Calculated properties

HfTiNbSn, thin (110)-oriented layer, ≈12-Å-thick layer by HSE12+SOC → calculated band gap 0.00 eV
U2Co3Si in P63/mmc by PET-OMat-S (machine-learned potential) → volume 14.1 Å³ per atom
VW$_{2}$CN$_{2}$ (11-20) in P-6m2, #187, slab thickness = 8.5 Å by optB88-vdW (remark: doubtful: it includes the strain energy of another functional's geometry) → surface energy 3.39 J/m²
WC-type WN, boron atom occupying a nitrogen lattice site ($\mathrm{B_{N}}$), 12.5% B doping by r2SCAN → density of states within about 0.4 eV of the Fermi level 0.436 states/eV per atom